Calculated properties

| Crystal | Symmetry | System | Theory | Remark | Result |
|---|---|---|---|---|---|
| gaseous VI4 | - | name: vanadium tetraiodide | binary-encounter-Bethe (BEB) theory on G0W0 levels//ωB97X-D3(BJ) | not checked against measurements | total electron-impact ionization cross section at 70 eV 25.1 Å²; total electron-impact ionization cross section at 100 eV 23.2 Å²; total electron-impact ionization cross section at 200 eV 17.1 Å²; total electron-impact ionization cross section at 500 eV 9.52 Å²; total electron-impact ionization cross section at 1000 eV 5.65 Å² |
| monoclinic ZrO2 | P21/c | Ge on Zr's site next to Si on Zr's site, charge -1, spin 1/2, about C1 symmetry, nucleus: O with 1 Ge at 1.82 Å and 2 Zr at 2.11 to 2.18 Å, 1.82 Å from the atom with the most spin | r2SCAN on HSE06 geometries | this charge is never the stable one; in a test radical the isotropic part was over 25% off the all-electron value | ¹⁷O isotropic hyperfine coupling constant -46.5 MHz; electron–nuclear dipolar coupling constant T for ¹⁷O (A∥ = A_iso + 2T) -10.3 MHz |
| Si–O bond cleavage in Si(OH)2F-OSi(OH)3 (a cluster model of SiO2) by H3PO4 in aqueous solution | - | 4 further explicit waters, etchant at 1 mol/L, associative path | PBE0-D3(BJ)/SMD//B3LYP-D4 | this method missed its lab check; the change with temperature is unreliable | log10 of the pseudo-first-order Eyring rate constant per bond in s⁻¹ at 80 °C and 1 mol/L etchant 2.6; log10 of the pseudo-first-order Eyring rate constant per bond in s⁻¹ at 160 °C and 1 mol/L etchant 2.2 |
| V_O defect in the interface region of a-SiO2 on a-InGaZnO4 | - | 0.1 Å into the amorphous SiO2 from interface 2 | HISS | one site in one model; a metastable level in HSE06; the same calculation in HSE06 missed its lab check | ε(+1/0) − E_VBM, a-InGaZnO4 2.04 eV |